- ZrFeSb (F-43m): r2SCAN meta-GGA density 7.60 g/cm³, energy above competing phases 117 meV/atom, cohesive energy 4.73 eV/atom, states at Fermi level 0.38 per eV per atom
- Sr4ZnPbN2 (Cmmm, orthorhombic): r2SCAN+rVV10 density 5.49 g/cm³, energy above competing phases 89 meV/atom, cohesive energy 3.44 eV/atom, states at Fermi level 0.01 per eV per atom
- CsTa3WSi8N16 (P-6m2, hexagonal): r2SCAN meta-GGA density 5.67 g/cm³, energy above competing phases 24 meV/atom, cohesive energy 6.24 eV/atom
- CuGa2Ge4O12 (C2, monoclinic): r2SCAN+U+rVV10 density 4.95 g/cm³
- ordered In0.5Ga0.5Te (Pnma, orthorhombic): r2SCAN+rVV10 density 5.55 g/cm³, cohesive energy 3.08 eV/atom
- KPb12MoS14 (R-3, rhombohedral): r2SCAN meta-GGA density 6.91 g/cm³, energy above competing phases 41 meV/atom, cohesive energy 3.59 eV/atom
- GeSeS (P21/c): r2SCAN+rVV10 density 3.90 g/cm³, energy above competing phases 17 meV/atom, cohesive energy 3.61 eV/atom; vs experimental value: GeSeS (α): density 4 g/cm³
- Sc2CuAu (Fm-3m, cubic): r2SCAN meta-GGA density 7.97 g/cm³, energy above competing phases 7 meV/atom, cohesive energy 4.41 eV/atom, states at Fermi level 0.58 per eV per atom
- YCo3Ga2 (Cmmm, orthorhombic): r2SCAN meta-GGA density 7.42 g/cm³, energy above competing phases 54 meV/atom, cohesive energy 4.33 eV/atom, states at Fermi level 0.60 per eV per atom
- Zr2InSn3H4 (C2, monoclinic): r2SCAN meta-GGA density 7.00 g/cm³, cohesive energy 3.40 eV/atom, states at Fermi level 0.351 per eV per atom
- Ca2SnO4 (Pbam, orthorhombic): r2SCAN meta-GGA density 4.79 g/cm³, energy above competing phases -26 meV/atom, cohesive energy 5.42 eV/atom
- Fe5Sb4 (I4/m, tetragonal): r2SCAN meta-GGA density 7.50 g/cm³, energy above competing phases 86 meV/atom, cohesive energy 3.64 eV/atom, states at Fermi level 0.55 per eV per atom